DFT results

When (111)-oriented bixbyite-phase In₂O₃ with HCl adsorbed on its previously bare surface at an areal density of 1.7 nm⁻² (1.78 nm² supercell) is calculated with r2SCAN+rVV10 (remark: from a provisional projection), the initial mean ICOHP of intact O–In backbonds, surface O later bonded to 1 added H is -4.13 eV and the mean ICOHP of the intact O–In back bonds after modification, for surface O bonded to 1 added H is -2.56 eV. When initially bare InP(110), after adsorbing 16.3 Cl per nm² (1.47 nm² cell) is calculated with r2SCAN+rVV10 (remark: a rebuilt layer, which a real surface needn't reach; from a provisional projection), the average ICOHP per intact P–In backbond prior to modification, for raised surface P coordinated to 1 added Cl is -5.06 eV and the average ICOHP(P–In) after modification over the back bonds that remain intact for a lifted surface P bound to 1 added Cl is -4.71 eV.